{"formula": "reaction Ni(acac)2(g) + 16 H2O(g) → Ni(s) + 10 CO2(g) + 23 H2(g)", "case": "acac: acetylacetonate", "xc": "RPBE//rev-vdW-DF2", "remark": "this method missed its lab check, putting depositions too far uphill", "ΔE_rxn (electronic) [eV]": 7.34, "ΔrG at 200 °C, pi = 1 bar for every gas [eV]": -5.34, "ΔrG at 300 °C, pi = 1 bar for every gas [eV]": -7.10, "ΔrG at 400 °C, pi = 1 bar for every gas [eV]": -8.93}
{"formula": "the reaction MoO2(acac)2(g) + 3 BH3(g) → Mo(s) + 2 CH2CCHCCH(g) + 3 BH2OH(g) + 3 H2O(g)", "case": "acac: acetylacetonate", "xc": "optB88-vdW//rev-vdW-DF2", "remark": "this method missed its lab check, putting depositions too far uphill", "ΔE_rxn (electronic) [eV]": 4.49, "ΔrG at 200 °C, pi = 1 bar for every gas [eV]": 0.93, "ΔrG at 300 °C, pi = 1 bar for every gas [eV]": 0.20, "ΔrG at 400 °C, pi = 1 bar for every gas [eV]": -0.52}